{"formula": "Ta4GaC3", "sg": "P63/mmc, hexagonal", "case": "wavelength: 633, thickness: 10", "xc": "DFT-r2SCAN", "colour coordinate b*": 2, "C* value in CIELAB colour space": 4, "solar absorptance αs (flat surface) [%]": 44, "visible light transmission (VLT) at 10 nm film thickness [%]": 13, "width of the hyperbolic energy window [eV]": 0.00, "reflectance difference between polarizations at 633 nm [points]": 7}
{"formula": "SrTa2Ir2", "sg": "I4/mmm, tetragonal", "case": "wavelength: 633, thickness: 10", "xc": "DFT-r2SCAN", "colour coordinate b*": -2, "C* value in CIELAB colour space": 4, "solar absorptance αs (flat surface) [%]": 51, "visible light transmission (VLT) at 10 nm film thickness [%]": 33, "width of the hyperbolic energy window [eV]": 0.00, "reflectance difference between polarizations at 633 nm [points]": 17}